| formula | space group | system | theory | remark | substitution energy E_sub [eV] |
|---|---|---|---|---|---|
| tetragonal LaC2 | I4/mmm | S substituting for C, 1 in 16 | r2SCAN | - | -0.7 |
| Al2NP | P3m1 | Ge substituting for Al (3-fold site), 1 in 18 | LDA | doubtful: it includes the strain energy of another functional's geometry | 2.3 |
| TiNbB2 | #38 | substitutional tantalum impurity at the titanium site (TaTi), 1 out of 7 | LDA | doubtful: it includes the strain energy of another functional's geometry | 0.0 |
| MgZnO2 | #123 | substitutional bismuth impurity at the zinc site (BiZn), +3% biaxial strain in the (001) plane, 1/8 doping | MACE-MPA-0+D3(BJ) (machine-learned potential) | - | 3.5 |
| Sc5AlN6 | C2/m | Ti substituting for Sc (site 1 of 3), 1 in 10 | AM05 | doubtful: it includes the strain energy of another functional's geometry | 0.0 |
| NbZrO4 | P-4m2 | Sc substituting for Nb, under -2.4% of biaxial strain in the (001) plane, 1 in 4 | MACE-MPA-0 (machine-learned potential) | - | -4.8 |
| Mg7Li | #187 | substitutional lead impurity at the magnesium site (PbMg) (site 2 of 3), 1 out of 21 | r2SCAN+rVV10 | doubtful: it includes the strain energy of another functional's geometry | -0.4 |
| TiSn3S6Se2 | #8 | substitutional bromine impurity at the selenium site (BrSe) (next to 2 Sn and 1 Ti), 1 out of 4 | PBEsol | - | -1.0 |